Computed values

Within PBEsol, Ti4IrCu in P4/mmm (remark: without LO-TO splitting) is found to have a highest zone-center phonon frequency of 336 cm-1. HfIrIn in P-62m was studied in PET-MAD-S 1.6 (machine-learned potential) (remark: without LO-TO splitting), where its highest zone-center phonon frequency equals 214 cm-1. NiCuTe in P4/nmm was studied in PBEsol (remark: without LO-TO splitting), where its highest zone-center phonon frequency equals 208 cm-1. Within PBEsol, SrNiCu₂Ga₄ in R3̄m, No. 166 (remark: without LO-TO splitting) is found to have a highest zone-center phonon frequency of 208 cm-1. VW₄Si₃ in I4/mcm, No. 140 was studied in MACE-MPA-0 (machine-learned potential) (remark: without LO-TO splitting), where its highest zone-center phonon frequency equals 415 cm-1. Within PBEsol, MgGa₂ in I4/mmm, No. 139 (remark: without LO-TO splitting) is found to have a highest zone-center phonon frequency of 200 cm-1. Within PET-OMat-S (machine-learned potential), IrBiSb in P2₁/c, No. 14 (remark: without LO-TO splitting) is found to have a highest zone-center phonon frequency of 217 cm-1. CaZrIr₂Al in I4̄m2, No. 119 was studied in MACE-MPA-0 (machine-learned potential) (remark: without LO-TO splitting), where its highest zone-center phonon frequency equals 293 cm-1.